Simulation summary

With r²SCAN+rVV10, we obtain for the band of the rock of CH3 bonded to Si (mixed with the antisymmetric Si-C stretch of CH3 bonded to Si; the 2nd highest in wavenumber of 3 such; 2 modes per cell) at the reacting site after the step SiMe3(NMe2) → SiMe3* + NMe2* on Ru(0001) with 0.25 ML of O in hcp hollows, (2×2) (1.0 nm² surface cell) (remark: the product may have lower forms) a proportion of the band due to the named motion of 57 %. Calculations on the gas-phase ligand exchange BH2CH3 + SiH4 → BH3 + SiH3CH3 with ωB97M-V//ωB97X-D3(BJ) yield a κ$_{Eck}$ at 100 °C for the highest-lying TS of 1, a κ$_{Eck}$ at 200 °C for the highest-lying TS of 1, a κ$_{Eck}$ at 300 °C for the highest-lying TS of 1 and a κ$_{Eck}$ at 400 °C for the highest-lying TS of 1. With rev-vdW-DF2, we obtain for the dissociation of adsorbed O$_{2}$ into 2 O adatoms on Ir(111) at a Cp coverage of 1.9 nm⁻² (supercell area of 1.61 nm²) (remark: this method missed its lab check on clean surfaces' barriers; the layer has a lower arrangement that the search missed) a reverse E$_{a}$ relative to isolated adsorbed products of 2.34 eV. With LAK on r²SCAN geometries, we obtain for an O atom (bonded to 3 In and 1 Zn at 2.01 to 2.28 Å) in amorphous In-Zn mixed oxide with a molar In-to-Zn ratio of 5:1 (sample 6, generated by quenching, no defect introduced) (remark: such values missed their lab check; a learned potential made the glass) a ¹⁷O quadrupolar coupling constant C_Q of -1.57 MHz. With PBEsol + non-self-consistent spin-orbit coupling on rescaled r²SCAN geometries, we obtain for a free-standing 0.67 nm thick (0001) film of Re in P63/mmc (3 atomic layers, 300 K, current along [11-20]) (remark: not checked against measurements) a ballistic conductance divided by width (G$_{b}$/W) of 14.4 G₀/nm, an area-specific ballistic conductance G$_{bal}$/A of 1.68 ×10¹⁵ S/m², a (G$_{bal}$/A)/(G$_{bal}$/A)_bulk of 1.72 and a σ/σ$_{bulk}$ (same constant τ) of 1.75. With r²SCAN+rVV10//rev-vdW-DF2, we obtain for the elementary step Si(CH$_{3}$)$_{3}$(N(C(CH$_{3}$)(NCH$_{3}$))(CH$_{3}$))* → Si(CH$_{3}$)$_{2}$(N(C(CH$_{3}$)(NCH$_{3}$))(CH$_{3}$))* + CH$_{3}$* on a Ni(111) slab (remark: the same calculation in rev-vdW-DF2 missed its lab check) an energy barrier for the surface reaction from the adsorbed initial state of 0.88 eV and an energy of the activated complex relative to the reactant in the gas phase of -0.99 eV. With r²SCAN on r²SCAN+rVV10 geometries, we obtain for a free-standing (110) film of 8 cation layers cut from cubic (fluorite, Fm-3m) CeO2 (with 1 × (3 O replaced by 2 N) on each face per 42 Å² cell) (remark: not checked against measurements) a surface formation energy (mean of both faces, relative to the crystal and free NH3 and H2O at 0 K) of 3.2 J m⁻², an energy relative to the bulk cubic (fluorite, Fm-3m) phase and free NH3 and H2O at 0 K of 1054.6 meV per cation, a ΔE$_{rxn}$ for the bare film reacting with NH$_{3}$ to release H$_{2}$O, per 3 O exchanged for 2 N (negative = exothermic) of 5.273 eV and an unsigned vacuum potential jump ΔV$_{vac}$ between opposite faces of 0.00 eV. With rev-vdW-DF2, we obtain for the surface dissociation step CH$_{2}$CN* + * → CHCN* + H* on Hf/N-terminated HfN(100) a d(C–H) at the transition state for the bond being cleaved of 1.64 Å, a ν$_{imag}$ of the transition state (magnitude, slab frozen) of 1114 1/cm, a net Bader charge of the adsorbate at the transition state of -1.30 e and a zero-point vibrational energy correction to the forward reaction barrier of -0.18 eV. Calculations on lead at the indium position in InAl$_{3}$As$_{4}$ in P-43m, No. 215 (chemically ordered alloy) with HSE06 (remark: this method missed its lab check on levels) yield a FWHM at 300 K of the luminescence from hole capture by a centre of charge 0 of 0.26 eV. With rev-vdW-DF2//r²SCAN+rVV10, we obtain for the reaction SiH2Cl* → SiH2* + Cl* (decomposition of an adsorbed fragment; the group's Cl moves to a surface Si atom that is three or more bonds from its site, and its Si atom bonds to a surface Si atom that is two bonds from its site) at the two atoms of one dimer (Si-SiH2Cl and Si-Cl) on otherwise clean silicon (001)-2×1 surface with one phosphorus atom just beneath the site (2.36 nm² supercell) (remark: not checked against measurements; the reference surface relaxed to a lower form) a net energy change on reaction, ΔE of -0.86 eV. With optB88-vdW//rev-vdW-DF2, we obtain for the surface dissociation step CH$_{2}$N* + * → CH$_{2}$* + N* on Al/Ru-terminated RuAl(110) (remark: the same calculation in rev-vdW-DF2 missed its lab check) an energy barrier for the surface reaction from the adsorbed initial state of 1.72 eV. Calculations on a Ga atom (bonded to 4 O; 3.21 Å from the defect) at an O vacancy (charge +2; the missing O was bonded to 1 Ga and 2 Zn; nearest metals Ga at 2.2 Å, Zn at 2.4 Å, Zn at 2.6 Å, Ga at 3.2 Å and Ga at 3.5 Å) in amorphous mixed oxide of indium, gallium and zinc in the atomic proportions 1:4:1 with HSE06 on r²SCAN geometries (remark: such values missed their lab check; a learned potential made the glass; includes a lasting rearrangement of the glass) yield a nuclear quadrupole coupling constant C_Q of ⁷¹Ga of -15.6 MHz. Calculations on a Zn atom (bonded to 4 O; 2.34 Å from the defect) at an O vacancy with one H 3.7 Å away (charge -1; as H on metal; the missing O was bonded to 1 In and 2 Zn; the metals nearest to the vacant site are Zn at 1.7 Å, In at 1.8 Å, Zn at 1.8 Å, Zn at 3.0 Å and In at 3.4 Å) in amorphous In-Zn oxide (In:Zn = 2:1) with HSE06 on r²SCAN geometries (remark: such values missed their lab check; a learned potential made the glass; it may ionize in a larger cell; metals trap two of the electrons, and in HSE06 such forms are almost never as stable as charge +1) yield a ⁶⁷Zn quadrupolar coupling constant C_Q of -29.8 MHz. With r²SCAN on PBEsol geometries, we obtain for Nb-site W impurity at the edge dislocation (b = 1/2⟨111⟩) in Nb in Im-3m, No. 229 (b = 1/2⟨111⟩, line direction ⟨112⟩, slip plane (110), defect spacing of 8.0 Å along the line) (remark: this method missed its lab check in other metals; only the best place tried, as it's hardly bound or is repelled) an E$_{b}$ to the dislocation, positive if attractive of -0.07 eV. With BEEF-vdW on rev-vdW-DF2 geometries, we obtain for an ordered monolayer of the carboxylic acid C7H5F9O2 (R-COOH → RCOO* + ½ H2, R = 1H,1H,2H,2H-perfluorohexyl) on bare Rh(111) (2.3 molecules per nm², 1 per cell) (remark: not checked against measurements) a grafting energy per molecule from the vapour onto the ungrafted surface (favourable when negative) of -0.97 eV and a bare-substrate work function of 5.36 eV. Calculations on the reaction Ba* + F* + SiCl4(g) → BaCl* + SiFCl3(g) at a top Ba atom (originally bonded to 7 F) on BaF2(111) (1.48 nm² cell) with RPBE//r²SCAN+rVV10 (remark: not checked against measurements) yield a ΔE$_{uptake}$ of the ligand of -0.59 eV. Calculations on an Al(CH$_{3}$)$_{2}$ adsorbate on Al-terminated Al$_{3}$Ta(110) bearing 5.7 I atoms nm⁻² (supercell area of 1.4 nm²) with optB88-vdW//rev-vdW-DF2 (remark: the same calculation in rev-vdW-DF2 missed its lab check on clean surfaces; an adsorbed state may be short-lived; it binds differently on the clean surface) yield an adsorption energy relative to that on the clean surface (positive = destabilized) of -0.51 eV. Calculations on ZrB$_{2}$(10-11) surface in P6/mmm, No. 191 (AlB$_{2}$-type, slab thickness 17.4 Å, relaxation in 1×1 periodicity, cleavage plane between layers 1.45 Å apart, B outermost on each face) with r²SCAN yield a work function Φ of 4.1 eV. Measurements on ZrB2 (P6/mmm) find a work function of 3.74 eV (298 K). With LAK on r²SCAN geometries, we obtain for an In atom (bonded to 5 O at 2.06 to 2.20 Å) in a-In$_{2}$O$_{3}$ (sample 7, generated by quenching, no defect introduced) (remark: such values missed their lab check, which had only other elements; a learned potential made the glass) a ¹¹⁵In nuclear quadrupole coupling constant (C_Q) of 178 MHz. Calculations on the band of the bend of GeH bonded to Ge and two Si (2 modes per cell) at the reacting site after the step Ge2H6(g) → Ge2H5* + H* (at the two atoms of one dimer (bare Ge and bare Ge)) on otherwise H-covered Si(001)-2×1 (2.4 nm² cell) with PBEsol (remark: not checked against measurements; the product may have lower forms) yield an IR intensity per cell from the dynamic dipole normal to the surface of 0.5 km/mol. Calculations on iron at the gallium position next to sulfur at the nitrogen position in GaN (charge +1, spin 5/2, about C3v symmetry, nucleus: Fe with 3 N at 1.93 Å and 1 S at 2.29 Å, part of the defect and with the most spin) with HSE06 (remark: transition-metal guests' couplings missed their lab check; the orbital term is left out, and may be large) yield a ⁵⁷Fe Fermi contact coupling of -8.68 MHz and an iron-57 axial hyperfine constant (A∥ − A$_{iso}$)/2 of -0.20 MHz. With HSE06 + one-dimensional multiphonon theory, we obtain for Tc on Ge's site in rutile GeO2 in P42/mnm (net spin 3 μB at charge 0 and 2 μB at charge -1) (remark: depends on where the coupling is taken; such values missed their lab check badly, and real capture can be far faster) an electron capture cross-section σ$_{n}$ at 300 K via direct multiphonon emission, defect charge q = 0 before capture of 5.2e-18 cm², an electron capture cross-section σ$_{n}$ at 150 K via direct multiphonon emission, defect charge q = 0 before capture of 6.4e-18 cm², an electron capture cross-section σ$_{n}$ at 450 K via direct multiphonon emission, defect charge q = 0 before capture of 5.2e-18 cm², a direct multiphonon rate coefficient for electron capture at T = 300 K into the defect with initial charge q = 0 of 1.2e-10 cm³/s and a thermal activation energy of σ$_{n}$ near 300 K, electron capture at q = 0 of 0.00 eV. With harmonic transition-state theory on RPBE//rev-vdW-DF2, we obtain for the reaction MoH2Cp2* → MoH2(cyclo[CCHCHCHCH])(Cp)* + H* on Mo(110) (remark: an adsorbate's ring lies on the surface, and has nearly left its metal; it probably has a faster way to split) a log10(k$_{f}$/s⁻¹) at 200 °C of 3.8, a log10(k$_{f}$/s⁻¹) at 300 °C of 5.4, a log10(k$_{f}$/s⁻¹) at 400 °C of 6.6 and a log10 of the reverse rate constant in s⁻¹ at 300 °C, per site at unit coverages of -3.2. Calculations on Ir on Si's site in 3C-SiC in F-43m (3C polytype, charge 0, spin 1/2, about Cs symmetry, nucleus: C with 3 Si at 1.87 to 1.91 Å and 1 Ir at 1.99 Å, 1.99 Å from the atom with the most spin, mean of 2 alike) with r²SCAN on HSE06 geometries (remark: probably depends on the cell's size; in a test radical the isotropic part was over 25% off the all-electron value) yield an isotropic ¹³C hyperfine coupling constant of 1.43 MHz and a ¹³C anisotropic hyperfine parameter b (A∥ = a + 2b) of 4.41 MHz. With PW6B95-D3(BJ)//ωB97X-D3(BJ), we obtain for the gas-phase ligand-exchange reaction RhF$_{6}$ + Zn(C$_{2}$H$_{5}$)$_{2}$ → Rh(C$_{2}$H$_{5}$)F$_{5}$ + Zn(C$_{2}$H$_{5}$)F (remark: not checked against measurements) a quartet-path TS enthalpy at 298 K, elementary step 2 of 2, from separated reactants of -397.3 kJ/mol. With LDA, we obtain for Er-doped polar orthorhombic HfO$_{2}$ (Pca2₁) with Er on 6.25% of cation sites and charge-compensating vacancies on 1.56% of O sites (epitaxial constraint: polar phase (111), biaxial strain +2%, orientation of lowest energy for this phase, 1 SQS, Hf$_{30}$Er$_{2}$O$_{63}$) (remark: not checked against measurements) an energy relative to the polar o-phase (Pca2_1) film of 0.0 meV per formula unit. With RPBE ΔSCF on r²SCAN+rVV10 geometries, we obtain for an I atom (bonded to Si, and to Ni of the surface) of intact adsorbed SiI4 on clean NiSi(010) surface (indexed in Pnma with b as the shortest axis) (adsorption density 0.89 nm⁻²) (remark: not checked against measurements; the thin slab distorts; the surface is metastable, as it has a lower form; partly dissociated, with a bond stretched by over 18%; at best metastable, as a reacted form is lower) a BE(I 3d5/2) + Φ(adsorbate-free surface) − BE(I 3d5/2, I bonded to Si in SiI$_{4}$ gas) of -2.24 eV. Calculations on Mg-substituted wurtzite BeO (41.7% cation-site substitution) (zero stress, one Be$_{28}$Mg$_{20}$O$_{48}$ SQS supercell, best unconstrained minimum-energy path found for switching 48 f.u.) with r²SCAN+rVV10 (remark: not checked against measurements; the saddle is unconfirmed) yield a transition-state energy for polarization switching, relative to the initial polar state of 27.5 meV per formula unit. Calculations on gaseous Mg(C2H12B2N)2(thf) (C2H12B2N has SMILES [BH3-][N+]([BH3-])(C)C) (from the crystal with space group Cc, 2 formula units per primitive cell) with rev-vdW-DF2 yield a lowest normal-mode frequency (harmonic) of 35 1/cm. With rev-vdW-DF2, we obtain for dissociation of adsorbed SiBr$_{3}$CH$_{3}$ into adsorbed SiBr$_{3}$ and CH$_{3}$ on the (110) surface of tetragonal MoSi$_{2}$, Mo/Si-terminated a d(C–Si) at the transition state for the bond being cleaved of 2.53 Å, a ν$_{imag}$ of the transition state (magnitude, slab frozen) of 410 1/cm, a net Bader charge of the adsorbate at the transition state of -0.80 e and a zero-point vibrational energy correction to the forward reaction barrier of -0.09 eV. With PBEsol, we obtain for the band of the Si-O stretch of O bonded to Al and Si (mixed with the Al-O stretch of O bonded to Al and Si; one mode per cell) at the reacting site after the step O-SiMe3* + AlCl3 → O-AlCl2* + SiMe3Cl (earlier: SiMe3(NMe2) binds at O-H and loses NMe2 as HNMe2) on OH-terminated α-cristobalite SiO$_{2}$(101) with 4.9 single Si-OH groups per nm² (1.6 nm² surface cell) (remark: such values missed their lab check in r2SCAN+rVV10; the product may have lower forms) a harmonic normal-mode frequency of 1106 1/cm. Calculations on germanium at the aluminum position next to zinc at the aluminum position in AlN (charge +1, spin 1/2, about C1 symmetry, nucleus: Al with 4 N at 1.86 to 1.90 Å, 1.9 Å from the atom with the most spin) with PBEsol on HSE06 geometries (remark: the isotropic part lacks core polarization) yield a ²⁷Al isotropic hyperfine coupling constant of -15.6 MHz and an axial part b of the aluminum-27 hyperfine interaction (A∥ = A$_{iso}$ + 2b) of 0.75 MHz.